Calculated properties

According to r2SCAN, Pd2AsTe (P-6m2) has a Drude plasma energy ħΩ_p of 5.85 eV, a Fermi-surface rms average of vF of 7.14 ×10⁵ m/s, an electrical resistivity times electron MFP of 11.0 ×10⁻¹⁶ Ω m², an ωp,min of 5.65 eV, a largest principal plasma frequency of 6.23 eV and a ρλ along the most favorable axis of 9.98 ×10⁻¹⁶ Ω m².